DFT (r2SCAN) predicts that interstitial N next to a vacancy of Nb in Nb [Im-3m] (remark: not checked against measurements) has a formation energy above that of the most favorable N site of 2.64 eV.

DFT-PBEsol gives a N–vacancy defect pair (N_i–V_Al) in Al-Re compound Al6Re [#63] (vacancy on the 8e Al site, in a hole beside the vacant site) (remark: not checked against measurements) a ΔEf relative to the most stable N site (Al-rich limit set by E_f = 0 for a native defect) of 2.36 eV, a ΔEf relative to the most stable N site (Re-rich limit set by E_f = 0 for a native defect) of 1.81 eV and a formation energy above that of the most favorable N site, for chemical potentials at the middle of their allowed range of 2.03 eV.

DFT-PBEsol gives a N–vacancy defect pair (N_i–V_Ru) in Ru2Si (ruthenium silicide) [#62] (vacancy at the Ru 4c site, NN shell Si at 2.45 Å) (remark: not checked against measurements) a ΔEf relative to the most stable N site (Ru-rich limit set by E_f = 0 for a native defect) of 1.14 eV, a ΔEf relative to the most stable N site (Si-rich limit set by E_f = 0 for a native defect) of 0.46 eV and a formation energy above that of the most favorable N site, for chemical potentials at the middle of their allowed range of 0.80 eV.